Computed values

Q: What does PBEsol give for MgCd2HgTe4 in P-42m?
A: The theoretical band gap Eg is 0.62 eV.

Task: estimate the TASK result for K2TeCl4I2 in I4/mmm (at 4.5 GPa).
Answer: theoretical band gap Eg 1.90 eV

Task: estimate the HSE06 result for Ga4PAs2Sb in I-42m.
Answer: theoretical band gap Eg 1.29 eV

Task: estimate the PBEsol result for MnCo in Pmma (-0.5% biaxial strain in the (001) plane).
Answer: theoretical band gap Eg 0.00 eV

Q: What does evGW0@PBEsol give for chalcopyrite copper gallium sulfide ((001) plane strained biaxially by -1.5%)?
A: The theoretical band gap Eg is 1.94 eV.
When unstrained CuGaS2 (chalcopyrite, I-42d) is measured, the band gap is 2.38 eV (298 K).

Q: What does DD-RSH-CAM give for Rb2Sb2STe2Se in P1?
A: The theoretical band gap Eg is 2.19 eV.

Task: estimate the HISS result for Sn4S3O3 in Cm.
Answer: theoretical band gap Eg 1.73 eV

Task: estimate the BEEF-vdW result for Ti2RhN in R-3m.
Answer: theoretical band gap Eg 0.00 eV

Q: What does r2SCAN+rVV10 give for Li4PoTe in P4/mmm?
A: The theoretical band gap Eg is 2.39 eV.

Q: What does HSE06 give for BaCa2SeO6 in R-3?
A: The theoretical band gap Eg is 4.63 eV.

Q: What does ωB97X give for Zr3GeO8 in I-42m?
A: The theoretical band gap Eg is 10.94 eV.

Q: What does HSE06 give for CsNaMg2As2 in P4mm?
A: The theoretical band gap Eg is 1.39 eV.

Q: What does r2SCANh give for Sr3Lu2O5Te in P4/mmm (on the lattice of Sr3Sc2O5Te)?
A: The theoretical band gap Eg is 3.21 eV.

Q: What does HISS give for In2AlNAs2 in I-4m2?
A: The theoretical band gap Eg is 0.50 eV.

Q: What does DSH give for HfZr2TiO8 in Pm ((001) plane strained biaxially by +2%)?
A: The theoretical band gap Eg is 7.09 eV.

Task: estimate the HSE06 result for TiMnCoSn in F-43m.
Answer: theoretical band gap Eg 0.98 eV

Task: estimate the r2SCAN result for TiV in Imma.
Answer: theoretical band gap Eg 0.00 eV

Task: estimate the RS-DDH result for CsAuCdSe2 in Cmme (+1.5% biaxial strain in the (001) plane, other dimensions held).
Answer: theoretical band gap Eg 3.13 eV

Task: estimate the PBEsol result for TlPN2 in Fd-3m (on the lattice of CsPN2).
Answer: theoretical band gap Eg 0.90 eV

Task: estimate the PBE0+SOC result for ZnPbF6 in R-3 ([1-100] axis strained by +3%, remaining dimensions unchanged).
Answer: theoretical band gap Eg 4.89 eV

Q: What does mTASK give for FeCo3Pd2 in P2/m?
A: The theoretical band gap Eg is 0.00 eV.

Q: What does r2SCAN give for InWN3 in P21/m (remark: doubtful: the cell may not be fully relaxed)?
A: The theoretical band gap Eg is 1.51 eV.

Task: estimate the HISS result for CaAg2La in Fm-3m.
Answer: theoretical band gap Eg 0.00 eV

Task: estimate the revM06 result for CsK2Br3 in Immm (under 2 GPa).
Answer: theoretical band gap Eg 7.01 eV